Computed values

formula; symmetry; theory; remark; result
Ca2PdAg; Fm-3m; r2SCAN; -; "nearest neighbours (Ca–Ag) 3.11 Å; nearest neighbours (Ca–Pd) 3.11 Å"
EuIr2; Fd-3m, No. 227; r2SCAN; metallic, and in good metals electrons carry most of the heat; "electronic thermal conductivity by Wiedemann Franz at 300 K (PBEsol) 12 W/(m K); bulk over shear modulus 2.69; longitudinal sound speed 4.12 km/s; transverse sound speed 2.05 km/s; mean sound speed 2.30 km/s; Debye temperature 260 K; minimum lattice thermal conductivity 0.66 W/(m K)"
LiLa2ReO6; P21/c, No. 14; r2SCAN; -; magnetic moment 0.0 μB per atom
BaY2Ga6; P6/mmm; r2SCAN; -; "mean Bader charge (Ba) 1.16 e; mean Bader charge (Y) 1.67 e; mean Bader charge (Ga) -0.75 e"
Y2MnIr3; R-3m, No. 166; r2SCAN; -; "log moment slope with log volume 0.83; hydrostatic bulk modulus 170 GPa"
Y3Rh4P4; Immm, No. 71; r2SCAN; -; "permittivity at 633 nm (ε1) 6.8; permittivity at 633 nm (ε2) 17"
BaCu6Ge2S8; Pbcm, No. 57; r2SCAN; -; "electron density of states mass 0.23 m_e; effective density of conduction states at 300 K 2.8e+18 per cm³; distance to the next conduction band 0.31 eV; hole mass 2.1 m_e; hole density of states mass 2.6 m_e; effective density of valence states at 300 K 1e+20 per cm³"
C15H9NO4; P-1; r2SCAN+rVV10; -; "mean Bader basin volume (C) 10.0 Å³; mean Bader basin volume (H) 6.1 Å³; mean Bader basin volume (O) 16.1 Å³; mean Bader basin volume (N) 7.6 Å³"
La2Zn6In; P-3m1, No. 164; r2SCAN; -; "absorption of a small sphere in water (400 to 700 nm) 16 μm²/μm³; absorption of a small sphere in water (700 to 1350 nm) 4.3 μm²/μm³"
WFeIr2; Pmmm, No. 47; r2SCAN; -; "field gradient Vzz (W) -8.10 ×10²¹ V/m²; field gradient's asymmetry (W) 0.82; field gradient Vzz (Fe) -2.86 ×10²¹ V/m²; field gradient's asymmetry (Fe) 0.90"
IrAt3; C2/m, No. 12; r2SCAN+rVV10 shifted to the HSE06 gap; -; "refractive index at 589 nm (at 36° from c) 3.61; refractive index at 589 nm (along b) 3.82; refractive index at 589 nm (at 18° from a) 3.99"
KTlHfCl6; P-31c, No. 163; r2SCAN+rVV10; -; "calculated least direct gap 3.87 eV; calculated band gap with spin-orbit coupling 3.61 eV"